Computed values

Ag3In2GaO6 (C2/m) / r²SCAN / average distance between In and its 6 nearest neighbours: 2.177 Å / average distance between Ga and its 6 nearest neighbours: 2.014 Å